Formula	Case	Theory	Remark	Average inverse relaxation time for phonon-defect scattering at 2 THz [ns⁻¹]	Average inverse relaxation time for phonon-defect scattering at 3 THz [ns⁻¹]	Average inverse relaxation time for phonon-defect scattering at 4 THz [ns⁻¹]	Average inverse relaxation time for phonon-defect scattering at 6 THz [ns⁻¹]	Average inverse relaxation time for phonon-defect scattering at 8 THz [ns⁻¹]	Average inverse relaxation time for phonon-defect scattering at 12 THz [ns⁻¹]
3C-silicon carbide	Mn substitutional on Si, neutral defect with 3 unpaired electrons, concentration 1 × 10²⁰ cm⁻³	r2SCAN + T-matrix and Boltzmann transport	this method missed its lab check; leaves out scattering by the defect's spin or reorientation; rough, as its electronic state depends on the k-points; rough, as an atom is too loosely held to be harmonic; sensitive to a small gap between the defect's levels	470	210	170	280	180	89